A substitutional vanadium impurity in diamond (carbon) (defect conc. 1E20/cm3, q = -1, 2 unpaired e⁻, excl. free-carrier scattering) was studied in r2SCAN + T-matrix and Boltzmann transport (remark: this method missed its lab check on dopants that give free carriers; leaves out scattering by the defect's spin or reorientation), where its suppression of the phonon thermal conductivity at 300 K equals 77 % and its additional thermal resistivity at 300 K equals 1.4 m K/kW. Sn(NMe2)4 adsorbed on hydroxylated bixbyite Y2O3(111), with 3.1 bridging OH per nm² (adsorbed as the whole molecule, 0.52 per square nanometre) was studied in r2SCAN+rVV10 (remark: not checked against measurements), where its adsorption energy (negative if bound) equals -2.27 eV. An In atom (bonded to 5 O at 2.06 to 2.52 Å) in a-InGaZnO (In:Ga:Zn = 4:2:3) (defect-free, melt-quenched sample 4) was studied in r²SCAN (remark: such values missed their lab check, which had only other elements; a learned potential made the glass), where its C_Q (e²qQ/h) of ¹¹⁵In equals -211 MHz and its asymmetry ηQ of the quadrupole coupling tensor equals 0.60. Within PBEsol (partly with r2SCAN force constants) + T-matrix and Boltzmann transport, Ta_In in zinc-blende indium arsenide [F-43m] (N_defect = 1e20 cm^-3, charge state +2, free-carrier scattering omitted) (remark: the same calculation in r2SCAN missed its lab check on dopants that give free carriers; the defect's scattering is probably a little low; the change in the bonds probably reaches beyond the atoms calculated; from a small supercell, whose images affect the defect strongly; the host's gap nearly or wholly closes in this functional) is found to have a lattice thermal conductivity κL at 300 K including only the force-constant perturbation of the defect of 11.6 W/mK. H migration by the interstitial mechanism in W [Im-3m] (path: the lowest for long-range travel) was studied in RPBE (remark: the same calculation in PBEsol missed its lab check), where its volume of migration, defined as +∂Em/∂p equals 0.1 Å3, its dE_m/dε for in-plane biaxial strain, (110) plane (ε > 0 in tension, min. over orientations) equals -47 meV/%, its rate of change of the diffusion barrier with equibiaxial tensile strain in the (110) plane, highest value over orientations equals 7 meV/%, its lowest (signed) strain coefficient of the migration energy among orientations, under uniaxial tension along [100] equals -30 meV/% and its largest (most positive) strain coefficient of the migration energy among orientations, under uniaxial tension along [100] equals 13 meV/%. An O atom (of a hydroxyl; neighbours Ga at 1.91 Å (which has 4 O), In at 2.21 Å (6 O); H at 0.974 Å; 0.97 Å from the defect) at interstitial H (charge -1; as a hydroxyl; nearest metals Ga at 2.5 Å, Ga at 2.7 Å, In at 2.7 Å, Zn at 2.7 Å and Ga at 2.8 Å) in a-InGaZnO₄ was studied in r2SCAN ΔSCF (remark: a learned potential made the glass; it may ionize in a larger cell; metals trap two of the electrons, and in HSE06 such forms are almost never as stable as charge +1; includes a lasting rearrangement of the glass; without the cell's charged background, about 0.2 eV higher per unit of positive charge), where its core-electron binding energy shift ΔCEBE of O 1s from the O mean in the defect-free film equals 1.61 eV. the reaction SeH(NCO)(g) + e⁻ → SeH⁺(g) + NCO(g) + 2e⁻ was studied in ωB97M-V//ωB97X-D3(BJ) (remark: not checked against measurements), where its thermochemical reaction threshold ΔE(0 K) equals 12.21 eV. Within a collision-limit estimate on ωB97M(2)//PBE0-D3(BJ), the gas-phase reaction W(CF3)Cl5 → WCl5 + CF3 (remark: not checked against measurements; spin-orbit coupling is treated only roughly) is found to have an upper limit of log10 k∞ (k∞ in s⁻¹) at 200 °C of 8.9, an upper limit of log10 k∞ (k∞ in s⁻¹) at 300 °C of 10.6 and an upper limit of log10 k∞ (k∞ in s⁻¹) at 400 °C of 11.8. wurtzite Al₀.₆₇Sc₀.₃₃N alloyed with Ga at 16.7% of the cation sites ((0001) film, 0% epitaxial strain, one Al₂₄Sc₁₆Ga₈N₄₈ SQS supercell) was studied in r2SCAN+rVV10 (remark: this method missed its lab check), where its electromechanical coupling coefficient k_t² equals 17.9 %. Within r2SCAN molecular dynamics, one impact of a neutral 6.8 eV Xe atom on clean Pt(111) (incidence angle 30° from the surface normal, impact parameters 1.11 and 1.77 Å to two top-layer Pt atoms, slab at 0 K, at peak force on the projectile) (remark: one trajectory, not a mean) is found to have a net force on the projectile of 11.8 eV/Å, a nearest-neighbour projectile–Pt separation dNN of 2.18 Å, a projectile depth below the topmost host atom (negative if above) of -1.61 Å and a kinetic energy (KE) of the impinging particle of 1.40 eV. the reaction tmm* → CH2C(CH)CH2* + H* on Mo(111) (tmm: trimethylenemethane) was studied in harmonic transition-state theory on RPBE//rev-vdW-DF2, where its lg(k_fwd/s⁻¹) at 200 °C equals 3.4, its lg(k_fwd/s⁻¹) at 300 °C equals 5.1, its lg(k_fwd/s⁻¹) at 400 °C equals 6.3 and its log10 of the reverse rate constant in s⁻¹ at 300 °C, per site at unit coverages equals 5.3. the aqueous reaction between the HF₂⁻ anion and Si(OH)₂F-H that breaks the Si–H bond (with 3 extra explicit water molecules and 1 M etchant, via an associative route) was studied in ωB97M-V/SMD//B3LYP-D4 (remark: this method missed its lab check), where its Gibbs energy change ΔG for forming the prereaction complex from the separated reactants at 25 °C equals 6.4 kJ/mol, its G_rel of the 1st TS (forming Si–F bond, 25 °C, zero at separated reactants) equals 19.4 kJ/mol, its free energy ΔG of the reaction intermediate referenced to infinitely separated reactants (adduct, 25 °C) equals 3.3 kJ/mol, its ΔG_TS2 (Si-H breaking + H transfer, T = 25 °C, relative to the free reactants) equals 54.2 kJ/mol and its Gibbs free energy change from the separated reactants to the product complex at 25 °C equals -100.7 kJ/mol. Within RPBE + a Boltzmann size-effect model, half-Heusler MgAuSn [F-43m] (averaged over orientations, single crystal with fully diffuse surfaces) (remark: not checked against measurements; its bulk resistivity comes from a calculation that missed its lab check) is found to have a film resistivity ρ at t = 5 nm, T = 295 K of 21.2 μΩ·cm, a film resistivity ρ at t = 10 nm, T = 295 K of 15.5 μΩ·cm, a film resistivity ρ at t = 20 nm, T = 295 K of 12.4 μΩ·cm and a film resistivity ρ at t = 50 nm, T = 295 K of 10.4 μΩ·cm. Within B2GP-PLYP-D3(BJ)//ωB97X-D3(BJ), the gas-phase dissociative ionization e⁻ + NbEtCl4 → NbCl4⁺ + C2H5 + 2 e⁻ (remark: not checked against measurements) is found to have a thermochemical reaction threshold ΔE(0 K) of 9.29 eV. The reaction Ge-O-H* + HfCl4 → Ge-O-HfCl3* + HCl (next cycle's ligand exchange; following O-H* + GeCl4 → O-GeCl3* + HCl and then O-GeCl3* + H2O → O-GeCl2(OH)* + HCl and then O-GeCl2(OH)* + H2O → O-GeCl(OH)2* + HCl and then O-GeCl(OH)2* + H2O → O-Ge(OH)3* + HCl; the grafted Ge is bonded to one O of the surface) on α-cristobalite SiO2(101) with 4.9 single silanols per nm² (1.63 nm² cell) was studied in rev-vdW-DF2//r2SCAN+rVV10 (remark: not checked against measurements), where its E_ads of the unreacted molecule (negative = bound) equals -1.18 eV, its ΔE_rxn from the separated reactants to the separated products equals -0.17 eV, its E(separated products, best site found) − E(separated reactants) equals -0.44 eV, its pre-desorption reaction energy, from separated reactants to adsorbed products equals -0.58 eV and its E_des of the gaseous product equals 0.41 eV. Within transition-state theory on RPBE//r2SCAN+rVV10, the reaction AsH3(g) + CH3* → AsH2* + CH4(g) (exchange with a surface group; the molecule's H atom bonds to the surface group's C atom, and the rest of the molecule stays on the surface) at a surface Ga atom at the trench's edge on otherwise pristine GaAs(001)-(2×4)β2 (H bonded to a neighbouring As, A = 2.55 nm² per cell) (remark: not checked against measurements) is found to have a lg(r/s⁻¹) per free surface site, gas → TS, 1 Torr, 400 °C of -8.5, a lg(r/s⁻¹) per free surface site, gas → TS, 1 Torr, 550 °C of -6.5 and a lg(r/s⁻¹) per free surface site, gas → TS, 1 Torr, 700 °C of -5.1.